Computed values

MoSi2-type Cr2Al, ε_[100] = -1%, uniaxial by SCAN → N(E) within ~0.2 eV of EF 0.715 states/eV per atom, Fermi-surface average of vF 3.285 10⁵ m/s, energy difference ΔE with respect to the unstrained lattice 1.331 meV atom⁻¹, uniaxial stress (tension positive) -3.302 GPa
TaWGeSi3 (P4mm), +1.6% isotropic strain within the (100) plane by AM05 → N(E) within ~0.2 eV of EF 0.245 states/eV per atom
Ca3IrC4 (C2/m) by r2SCAN → N(E) within ~0.2 eV of EF 0.231 states/eV per atom
BaZnSn (C2/m) by HSE06 → N(E) within ~0.2 eV of EF 0.120 states/eV per atom